Simulation summary

| Formula | Symmetry | Method | Remark | ΔHf [eV/atom] |
|---|---|---|---|---|
| LaSb₂B₂N | I4/mmm | LAK | - | -0.03 |
| In2PBi | I-42d | PET-OMAD-S (machine-learned potential) | - | -0.04 |
| Y₂BC₃ | Imm2 | RPA@r2SCAN | - | 0.13 |
| WIr | P4/nmm | DFT-PBEsol | - | -0.12 |
| BaAgCuAs₂ | I4̄m2 | r2SCAN+SOC | - | -0.55 |
| CaS₂O₆ | R3 | rVV10 | - | -1.79 |
| Sr₂ZnNBi | P2₁/m | optB88-vdW | doubtful: it includes the strain energy of another functional's geometry | -0.93 |
| Zn₃AsBr₃ | Pm | PET-OMAD-S+D3(BJ) (machine-learned potential) | - | -0.67 |
| Cs₂NaAlBr₅F | I4mm | DFT (LDA) | - | -2.12 |
| Nb₆Cu₅Rh | C2/m | hybrid DFT (HSE06) | - | 0.03 |
| MgTiCu₄ | F4̄3m | vdW-DF-C09 | doubtful: it includes the strain energy of another functional's geometry | -0.06 |
| L21 MnCo₂Ti | - | RPA@PBEsol | doubtful: it includes the strain energy of another functional's geometry | -0.28 |